Simulation summary

According to GGA-PBEsol, a random distribution of Ge on the Si sublattice of cobalt monosilicide (P213) (c = 3.1/100 per lattice site, or 6% relative to Si sites only) has a shortest Ge–Ge distance of 2.75 Å, a closest Ge···Si contact of 2.72 Å, a closest Ge···Co contact of 2.32 Å, a shortest Si–Si distance of 2.69 Å, a closest Si···Co contact of 2.26 Å and a shortest Co–Co distance of 2.64 Å. At the GGA-PBEsol level, a random distribution of Ge on the Si sublattice of nickel disilicide (Fm-3m) (c = 2.9/100 per lattice site, or 4% relative to Si sites only) shows a shortest Ge–Ge distance of 2.74 Å, a closest Ge···Ni contact of 2.38 Å, a closest Ge···Si contact of 2.69 Å, a shortest Ni–Ni distance of 3.69 Å, a closest Ni···Si contact of 2.28 Å and a shortest Si–Si distance of 2.64 Å.